Relaxed structures from a DFT study of the gas-phase abstraction RuH2(PF3)4 + H → RuH(PF3)4 + H2

They can include metastable forms and fragments. Learned potentials proposed many of the starting structures.

The reactants' complex (12 F, 3 H, 4 P and 1 Ru atoms, doublet), relaxed in ωB97X-D3(BJ):
20
pbc="F F F"
Ru 0.005 0.236 0.003
F 3.211 0.43 0.491
P 2.123 0.131 -0.586
F 2.743 -1.169 -1.182
F 2.603 1.127 -1.676
F -2.126 2.486 -0.858
P -1.939 1.266 0.083
F -2.374 1.941 1.421
F -3.27 0.525 -0.243
F 0.745 1.189 3.06
P 0.293 -0.023 2.192
F 1.34 -1.065 2.702
F -0.918 -0.483 3.064
F -0.637 -2.934 0.676
P -0.635 -1.842 -0.445
F 0.151 -2.643 -1.527
F -2.074 -2.089 -0.991
H 0.46 1.802 0.1
H -0.187 0.515 -1.594
H 0.487 0.601 -4.689
